MgO (Fm-3m), Ti on Mg's site next to a vacancy of Mg, charge +2, spin 1, about C2v symmetry, nucleus: Mg with 6 O at 2.00 to 2.24 Å, 2.24 Å from the atom with the most spin, mean of 2 alike
functional: PBEsol on HSE06 geometries
remark: HSE06, which gave the structure, may spread the hole too far
quadrupole coupling eQVzz/h of ²⁵Mg: 2.36 MHz
net spin on the atom (in its Voronoi cell): 0.005 electrons

theta-Al2O3, Mg incorporated on the Al sublattice, charge 0, spin 1/2, on the Al site with 6 O at a mean 1.93 Å, about C1 symmetry, nucleus: Mg with 6 O at 1.96 to 2.12 Å, part of the defect, 2.12 Å from the atom with the most spin
functional: PBEsol on HSE06 geometries
remark: HSE06, which gave the structure, may spread the hole too far
quadrupole coupling eQVzz/h of ²⁵Mg: 5.46 MHz
net spin on the atom (in its Voronoi cell): -0.003 electrons

monoclinic HfO2 (P21/c), defect pair of Mg incorporated on the Hf sublattice and S incorporated on the O sublattice, charge -1, spin 1/2, on the O site with 3 Hf at a mean 2.08 Å, about C1 symmetry, nucleus: Mg with 4 O at 1.95 to 2.21 Å and 1 S at 2.36 Å, part of the defect, 2.36 Å from the atom with the most spin
functional: PBEsol on HSE06 geometries
remark: this charge is never the stable one
quadrupole coupling eQVzz/h of ²⁵Mg: -7.52 MHz
net spin on the atom (in its Voronoi cell): 0.010 electrons

wurtzite GaN, defect pair of As incorporated on the N sublattice and Mg incorporated on the Ga sublattice, charge 0, spin 1/2, about C3v symmetry, nucleus: Mg with 4 N at 1.99 to 2.46 Å and 1 As at 2.52 Å, part of the defect, 2.52 Å from the atom with the most spin
functional: PBEsol on HSE06 geometries
quadrupole coupling eQVzz/h of ²⁵Mg: 19.6 MHz
net spin on the atom (in its Voronoi cell): 0.049 electrons

C (Fd-3m), Mg on C's site next to interstitial C, charge -1, spin 1/2, about Cs symmetry, nucleus: Mg with 11 C at 1.88 to 2.58 Å, part of the defect, 3.57 Å from the atom with the most spin
functional: r2SCAN on HSE06 geometries
quadrupole coupling eQVzz/h of ²⁵Mg: 17.5 MHz
net spin on the atom (in its Voronoi cell): 0.001 electrons